According to r2SCAN+D3(BJ), ZrSn3Se2S6 (#12) has a mean distance from Se to its 3 nearest neighbours of 2.692 Å and a mean distance from S to its 3 nearest neighbours of 2.582 Å.